{"compound": "orthorhombic In2MnTeO8", "space_group": "Cmmm, No. 65", "system": "Cd_In, substituted fraction x = 1/4", "method": "optB86b-vdW+U", "net spin moment of the cell [μB]": 5.026, "largest spin moment on one atom [μB]": 3.181}
{"compound": "D0c Pt3Al", "system": "Si_Al, substituted fraction x = 1/8", "method": "rMS-RPBEl", "density of states within about 0.4 eV of the Fermi level [states/eV per atom]": 0.480}
{"compound": "tetragonal CaIrNiP2(100)", "space_group": "I-4m2, No. 119", "system": "5.9 Å thick film", "method": "r2SCAN", "mean distance to the nearest neighbour [Å]": 2.387, "distance between the film's outermost nuclei [Å]": 4.330, "shortest distance between two atoms [Å]": 2.236}
{"compound": "monoclinic Ba2SnTe3", "space_group": "C2/c, No. 15", "method": "HSE06", "formation energy [eV/atom]": -1.42}
{"compound": "wurtzite beryllium monoxide", "space_group": "P6_3mc, No. 186", "system": "H_O, substituted fraction x = 1/36", "method": "HISS", "computed widest gap near the Fermi level [eV]": 6.241, "computed gap between filled and empty levels [eV]": 2.741, "net spin moment of the cell [μB]": 1, "largest spin moment on one atom [μB]": 0.074, "expt.": "undoped BeO (P63mc): band gap = 10.5 eV (300 K, average over anisotropy)"}
{"compound": "tetragonal Ti2Co3Al3", "space_group": "P4mm, No. 99", "method": "HISS", "density of states within about 0.4 eV of the Fermi level [states/eV per atom]": 0.364}
{"compound": "triclinic Ga8Te2Se5S", "space_group": "P1, No. 1", "method": "vdW-DF-cx", "computed widest gap near the Fermi level [eV]": 0.651, "computed gap between filled and empty levels [eV]": 0.651}
{"compound": "monoclinic Cu2MgZnP4O14", "space_group": "C2, No. 5", "method": "BEEF-vdW", "remark": "doubtful: it includes the strain energy of another functional's geometry", "energy of mixing from CuZnP2O7 and CuMgP2O7 in the C2/c structure [meV/atom]": -1.957}
{"compound": "triclinic In7PAsSb5", "space_group": "P1, No. 1", "system": "Bi_Sb (site 4 of 5), substituted fraction x = 1/10", "method": "AM05", "remark": "doubtful: it includes the strain energy of another functional's geometry", "substitution energy [eV]": 0.32}
{"compound": "hexagonal YCu4Ga6", "space_group": "P-6m2, No. 187", "system": "Ge_Ga (12-fold site), substituted fraction x = 1/18", "method": "MS0", "remark": "doubtful: it includes the strain energy of another functional's geometry", "substitution energy [eV]": 0.55}
{"compound": "Ca2CrNbO6", "space_group": "P21/c", "system": "(010) surface, 8.2 Å film", "method": "HSE12", "remark": "not the ground state", "electron affinity [eV]": 2.81}
{"compound": "beta-copper(II) orthovanadate", "method": "PBEsol0", "remark": "not the ground state; doubtful", "computed widest gap near the Fermi level [eV]": 3.219, "expt.": "Cu3V2O8 (phase not stated): band gap = 2.28 eV (hydrothermal synthesis with PVP)"}
{"compound": "hexagonal YNi6Ge6(10-11)", "space_group": "P6/mmm, No. 191", "system": "11.5 Å thick film", "method": "r2SCAN+rVV10", "remark": "doubtful: it includes the strain energy of another functional's geometry", "surface energy [J/m2]": 1.52}
{"compound": "Co2Pt2NiAl", "system": "thin (010)-oriented layer, thickness ≈ 7 Å, indices referred to the ordered cell, Ru substituted for the outermost Al", "method": "r2SCAN", "density of states within about 0.2 eV of the Fermi level [states/eV per atom]": 0.725, "spin polarisation near the Fermi level [%]": -58.44, "largest spin moment on one atom [μB]": 2.213}
{"compound": "monoclinic CoIrPt4Al8", "space_group": "C2/m, No. 12", "method": "r2SCAN", "density [g/cm³]": 9.951, "mean distance to the nearest neighbour [Å]": 2.523, "lattice constant a [Å]": 13.86, "lattice constant b [Å]": 4.198, "lattice constant c [Å]": 7.266, "β of the conventional cell [°]": 100.0}
{"compound": "Hf4Pd2Ag3Au3", "space_group": "I4mm", "method": "PBEsol", "formation energy [eV/atom]": -0.52}